The (101) surface of Sc2Sb in P4/nmm (11.0 Å film) was studied in r2SCAN meta-GGA, where its calculated energy band gap equals 0.0 eV. Within HSE06 hybrid DFT, Al$_4$NiSc$_2$Si$_2$(001) in I4/mmm, no. 139 (slab thickness = 9.3 Å) is found to have a calculated energy band gap of 0.0 eV.